Simulation summary

Within r2SCAN, a (1 1 2)-oriented D022-TiGa3 surface is found to have a vacuum work function of 4.1 eV.
a (1 0 0)-oriented Zr3Zn surface (I4/mmm) was studied in r2SCAN, where its vacuum work function equals 3.6 eV.
a (11-22)-oriented Zr2O surface (P312) was studied in r²SCAN+rVV10, where its vacuum work function equals 3.5 eV.
a (1 0 0)-oriented CoPt3Si8 surface (Pm-3m) (no spin) was studied in r2SCAN, where its vacuum work function equals 4.9 eV.
Within r²SCAN+D4, a (0 0 1)-oriented HgAs2 surface (C2/m) is found to have a vacuum work function of 4.3 eV.
Within r²SCAN+rVV10, a (1 0 0)-oriented HfNi3 surface (Pmmn) (no spin) is found to have a vacuum work function of 4.7 eV.
a (0 0 1)-oriented Bi3Te2Se2 surface (C2/m) was studied in r²SCAN+rVV10, where its vacuum work function equals 4.1 eV.
Within PBEsol, a (1 7 0)-oriented Sm3Co2Ge3 surface (Cmcm) (no spin) is found to have a vacuum work function of 3.0 eV.
a (0 1 0)-oriented Hf3Fe2Si3 surface (Cmcm) was studied in r2SCAN, where its vacuum work function equals 3.8 eV.
a (1 0 0)-oriented HfZr5N3 surface (Cmmm) was studied in r2SCAN, where its vacuum work function equals 3.3 eV.
Within r²SCAN+D4, a (2 0 -1)-oriented Ta2NbTe6 surface (C2/m) is found to have a vacuum work function of 4.9 eV.
a (11-20)-oriented Nb2PtAl3 surface (P6_3/mmc) was studied in r²SCAN+rVV10, where its vacuum work function equals 4.2 eV.
a (0001)-oriented Mg2Ni3P surface (R-3m) (another cut, no spin) was studied in r2SCAN, where its vacuum work function equals 3.4 eV.
a (10-12)-oriented ThZn2 surface (P6/mmm) was studied in r²SCAN+rVV10, where its vacuum work function equals 3.5 eV.
The (221) surface of CsCl-type RhIn (Pm-3m) was studied in r2SCAN, where its vacuum work function equals 4.4 eV.
a (2 1 1)-oriented V5Ge3 surface (I4/mcm) was studied in r²SCAN+rVV10, where its vacuum work function equals 4.6 eV.